Computed values

Within harmonic transition-state theory on optB88-vdW//rev-vdW-DF2, SiHOC(CH3)(CHC(CH3)(O))* → acac* + SiH* on Rh(100) (acac: acetylacetonate) (remark: the same calculation in rev-vdW-DF2 missed its lab check on barriers; the barrier may be too low, as DFT didn't follow the whole path) is found to have a log10 of the forward rate constant in s⁻¹ (200 °C) of 9.3, a log10 of the forward rate constant in s⁻¹ (300 °C) of 9.9, a log10 of the forward rate constant in s⁻¹ (400 °C) of 10.3 and a log10 of the backward rate constant in s⁻¹ (300 °C, per site at unit coverages) of 6.7.